Simulation summary

Compound & Symmetry & Case & Method & Remark & Ionisation energy [eV] \\
\hline
trigonal magnesium cadmium zinc selenide (MgCdZnSe3) & P3m1, trigonal & (11-20) surface plane, thickness t = 10.4 Å & r2SCAN meta-GGA & - & 6.04 \\
cubic Cs2SeCl6 & Fm-3m, cubic & (110) surface plane, thickness t = 3.6 Å & optB88-vdW & - & 6.51 \\
tetragonal Al2GeS & I-42d, tetragonal & (110) surface plane, thickness t = 9.9 Å & DFT (PBEsol) & - & 5.00 \\
monoclinic lanthanum copper fluoride (LaCu2F6) & C2/m, monoclinic & (110) surface plane, thickness t = 3.7 Å & HISS & doubtful: this k-mesh is coarse for a metal & 4.97 \\
trigonal calcium nitride (Ca3N2) & P-3m1, trigonal & (10-11) surface plane, thickness t = 8.9 Å & WC & - & 2.47 \\
Al5As2Sb3 & R3m & (11-20) surface, 4.2 Å film & HISS & - & 6.02 \\
rhombohedral ordered Mg0.25Cd0.75S0.5Se0.5 & R3m, rhombohedral & (11-20) surface plane, thickness t = 6.3 Å & HSE03 & - & 6.24 \\
ZrS2Br2 & - & neutral Zr vacancy (VZr) in a sheet, simulation box of 30 atoms & r²SCAN+D3(BJ)-ATM & - & 6.32 \\
monoclinic ZnCu2SiS3Te & Cm, monoclinic & (010) surface plane, thickness t = 7.5 Å & r2SCAN meta-GGA & - & 5.67 \\
orthorhombic perovskite ScYO3 & - & (001) surface plane, thickness t = 10.8 Å & r²SCAN+D3(BJ) & - & 5.82 \\
rhombohedral cadmium iodide (CdI2) & R-3m, rhombohedral & 2D form, 4-layer slab & r²SCAN+D3(BJ)-ATM & - & 6.61 \\
monoclinic ordered Hf0.8Zr0.2SSe & Cm, monoclinic & 2D form, number of layers: 1 & r²SCAN+rVV10 & doubtful & 6.09 \\
monoclinic K2HOBr & P2_1/m, monoclinic & (100) surface plane, thickness t = 6.3 Å & WC & - & 4.50 \\
monoclinic RbCl2F & Cm, monoclinic & (010) surface plane, thickness t = 6.9 Å & DFT (PBEsol) & - & 6.08 \\
tetragonal calcium silver fluoride (CaAgF4) & I4_1/a, tetragonal & (110) surface plane, thickness t = 8.1 Å & DFT (PBEsol) & - & 7.54 \\
tetragonal Cu2CaGeSe4 & I-42m, tetragonal & (100) surface plane, thickness t = 12.2 Å & DFT (PBEsol) & - & 4.79 \\
monoclinic zinc bismuth oxide (ZnBi2O4) & C2/m, monoclinic & (010) surface plane, thickness t = 8.5 Å & r²SCAN+rVV10 & - & 5.31 \\
tetragonal silver cadmium aluminum oxide (AgCd2AlO4) & I-42m, tetragonal & (100) surface plane, thickness t = 5.1 Å & DFT (PBEsol) & - & 6.38 \\
tetragonal titanium vanadium oxide (TiVO4) & I4_1md, tetragonal & (100) surface plane, thickness t = 9.7 Å & HISS & - & 6.25 \\
MgCd3Zn2S6 & P31m & (10-10) surface, 6.0 Å film & r²SCAN+D4 & - & 6.50 \\
CdInSbSe & R3m & (11-20) surface, 9.0 Å film & HSEsol & - & 5.51 \\
trigonal ordered In0.25Al0.75As & P3m1, trigonal & (11-20) surface plane, thickness t = 6.1 Å & DFT-LDA & - & 5.49 \\
monoclinic calcium scandium copper selenide (CaScCuSe3) & P2_1/m, monoclinic & (010) surface plane, thickness t = 7.7 Å & HISS & - & 5.97 \\
tetragonal B4CO4 & I-4, tetragonal & (110) surface plane, thickness t = 4.0 Å & DFT (PBEsol) & - & 7.51 \\
hexagonal rubidium zinc phosphide (RbZnP) & P6_3/mmc, hexagonal & (11-20) surface plane, thickness t = 6.1 Å & HISS & - & 4.24 \\
WO2F2 & - & Nb-for-W substitution (NbW) in a sheet, doped with 25% niobium & HISS & - & 10.91 \\
monoclinic rubidium potassium selenide (RbKSe5) & Cm, monoclinic & (010) surface plane, thickness t = 12.6 Å & HISS & doubtful: the cells may differ in a second way, such as a distortion that only some of them made, so their differences needn't come from the stated change & 4.85 \\
monoclinic Cu2MgSiSe3Te & Cm, monoclinic & (010) surface plane, thickness t = 16.3 Å & HSE06 hybrid DFT & - & 6.09 \\
monoclinic magnesium mercury telluride (MgHg2Te3) & Cc, monoclinic & (010) surface plane, thickness t = 20.6 Å & MS-B86bl & - & 5.00 \\
K2NaTiOF5 & I4mm & (100) surface, 8.8 Å film & HSE12s & - & 8.38 \\
monoclinic ordered Mg0.5Cd0.5S0.25Te0.75 & Cm, monoclinic & (010) surface plane, thickness t = 4.4 Å & HSE06 hybrid DFT & - & 6.36 \\
BaO & - & (10-10) film, about 8 Å thick, with Sr for the outermost Ba & SCAN+rVV10 & - & 3.38 \\